{"formula": "B6 Ni20 Zr3", "sg": "Fm-3m, no. 225", "xc": "r²SCAN", "CIE L*": 80, "CIELAB a*": -1, "CIE b*": 7, "C* (CIELAB color)": 7}